DFT results

thermal-mode ALD Ru on Ru(0001) (precursor: RuCl4, co-reactant: H2O) (doses: 10 Pa for 2 s then 100 Pa for 10 s, with 5 s purges) was studied in a mean-field microkinetic model on rev-vdW-DF2 (worse than guessing on published processes) (remark: this model missed its lab check; no growth of Ru, with solid RuO2 favoured; that may be false, as this functional puts deposition too far uphill; the outcome rests on a by-product's vapour pressure, which is very unsure; a gap in growth may be false, as a full layer can jam in the model), where its net number of Ru atoms deposited per unit area per cycle at 400 °C equals 0.00 atoms/nm².